Calculated properties

compound  space group  case  functional  remark  result
NbV5  P-3m1  -1% uniaxial strain along [0001]  LDA+SOC  -  density of states within about 0.2 eV of the Fermi energy 1.647 states/eV per atom
Ga5AlB2N8  No. 156  at 6 GPa  hybrid DFT (HSE06)  -  calculated VBM–CBM gap 4.2 eV
Cu2NiSiSe4  No. 31  -  DFT (PBEsol)  -  calculated density 5.568 g/cc; mean NN distance 2.318 Å; lattice constant a 7.549 Å; unit cell dimension b 6.540 Å; cell parameter along the c axis 6.400 Å; ⟨d_NN⟩ (Ni site, 4-fold coordination) 2.303 Å
In3GaAl6As6Sb4  C2  -1% uniaxial strain along [100]  hybrid DFT (HSE06)  -  lattice constant a 5.939 Å; unit cell dimension b 30.10 Å; cell parameter along the c axis 6.020 Å; calculated density 4.668 g/cc; mean NN distance 2.558 Å; minimum first-shell coordination distance d_min of Al 2.494 Å
La5Cu4Al  No. 123  -  DFT (PBEsol)  -  elastic modulus C44 24.68 GPa; VRH Poisson's ratio 0.339; longitudinal sound speed in the polycrystalline material 3.554 km/s; v_t (polycrystal) 1.754 km/s; Debye characteristic temperature from elastic data 204.0 K
Hg6S4SeTe  No. 156  -2% uniaxial strain along [11-20]  DFT (PBEsol)  -  elastic strain energy 1.272 meV per atom; uniaxial stress (+ tensile, − compressive) -0.778 GPa
PbGeSi  P-3m1  -  DFT (LDA)  doubtful  density of states within about 0.2 eV of the Fermi energy 0.510 states/eV per atom
Sc6CoNi  No. 47  -  PET-OMat-S (machine-learned potential)  -  VRH shear modulus G 28.43 GPa; aggregate Young's modulus Y (VRH) 74.36 GPa; VRH Poisson's ratio 0.308; longitudinal sound speed in the polycrystalline material 5.089 km/s; v_t (polycrystal) 2.681 km/s; Debye characteristic temperature from elastic data 327.0 K
MgLa2CrO6  No. 148  -  MS1  -  total magnetic moment per atom 0.2 μ_B/atom
MoIr2Co  Ama2  -  TM  -  calculated VBM–CBM gap 0.0 eV
C2N2S2Se  No. 62  at 0.5 GPa  r2SCAN+D4  -  electron band mass 0.76 m_0
AuZn2Ga  No. 123  -  DFT (r2SCAN)  doubtful: two programs disagree under PBEsol  n at 193 nm 0.704